Calculated properties

K2Mg2Si2O7 [P-31m, #162] by LAK => ΔEf -2.87 eV per atom
Ti6SiSn2 [P-62m, #189] by DFT-r2SCAN => ΔEf -0.52 eV per atom
In2Au3Sb5 [R3m] by DFT-PBEsol => DOS within ~0.2 eV of EF 0.553 states/eV per atom
SnSi4O9 [C2, #5] by MACE-MPA-0 (machine-learned potential) => atomic volume 11.5 Å³ per atom
Mn5Si (manganese silicide) [Cmmm, #65], at 4 GPa by DFT-PBEsol => lowest Γ-point phonon frequency excluding acoustic modes (imaginary reported as negative) 142.1 cm^-1
ZnP2 (zinc diphosphide) [P-3m1, #164] by SOGGA => DOS within ~0.2 eV of EF 0.284 states/eV per atom, average Fermi velocity 9.436 10⁵ m/s
AlB4As5 [R3m, #160] by DFT-r2SCAN => atomic volume 15.4 Å³ per atom
NaLa2TaS6 [P21/c] by DFT-PBEsol => effective mass of electrons 0.69 m₀